{"formula": "rock-salt CaO", "sg": "Fm-3m", "case": "+3% biaxial strain parallel to (001)", "xc": "GW (G₀W₀@PBEsol)", "calculated VBM–CBM gap [eV]": 5.77, "expt.": "unstrained CaO (Fm-3m): band gap = 7.0 eV"}
{"formula": "In1 N6 Sc5", "sg": "Cmmm", "case": "+2% biaxial strain parallel to (100)", "xc": "HSEsol", "calculated VBM–CBM gap [eV]": 1.38}
{"formula": "ordered Hg₀.₅Cd₀.₅Se", "sg": "P3m1", "xc": "LAK", "calculated VBM–CBM gap [eV]": 0.38}
{"formula": "Al1 B1 N2", "sg": "Pmma", "xc": "rev-vdW-DF2", "calculated VBM–CBM gap [eV]": 2.35}
{"formula": "Mo5Ni", "sg": "Cmmm", "case": "at 7.5 GPa", "xc": "SCAN", "calculated VBM–CBM gap [eV]": 0.00}
{"formula": "β-Ge₃N₄", "sg": "P6₃/m", "case": "(0001) plane strained biaxially by +1.5%, remaining dimensions unchanged", "xc": "DFT (PBE)", "calculated VBM–CBM gap [eV]": 1.76}
{"formula": "hexagonal GeSb₄Te₇", "sg": "P-3m1", "xc": "PBE0@PBE", "remark": "doubtful: the step to a band edge, which was taken from another method's bands, may not hold here", "calculated VBM–CBM gap [eV]": 0.74, "expt.": "GeSb4Te7 (amorphous): optical gap = 0.5 eV (film, optical transmission)"}
{"formula": "W3Ag", "sg": "P2/m", "case": "-3% uniaxial strain along [010]", "xc": "r2SCAN meta-GGA", "calculated VBM–CBM gap [eV]": 0.00}